1. a-In–Sn–Ga–O (23.1 at.% In, 10.2 at.% Sn, 4.6 at.% Ga and 62 at.% O): r2SCAN+rVV10 (remark: a learned potential made the glass) density ρ 6.629 g/cc, elastic modulus 104 GPa, average coordination number of the cations 5.61, average nearest-neighbor bond length 2.110 Å, formation energy per atom (E_form) -1.80 eV per atom